{"formula": "Rh4TaMg3", "sg": "No. 47", "xc": "DFT (r2SCAN)", "avg. Bader vol. (Mg) [Å^3]": 5.2, "avg. Bader vol. (Ta) [Å^3]": 13.1, "avg. Bader vol. (Rh) [Å^3]": 23.1}
{"formula": "CuPdSrSb2", "sg": "No. 129", "xc": "DFT (r2SCAN)", "electronic density of states N(E_F) with SO coupling [per eV per atom]": 0.34}
{"formula": "Ca5IrAu2", "sg": "Pbam", "xc": "DFT (r2SCAN)", "cell volume per atom [A^3/atom]": 26.8}
{"formula": "VZrSi", "sg": "No. 139", "xc": "DFT (r2SCAN)", "reflectivity at 450 nm [%]": 52, "reflectivity at 550 nm [%]": 54, "reflectivity at 633 nm [%]": 55, "reflectivity at 650 nm [%]": 55}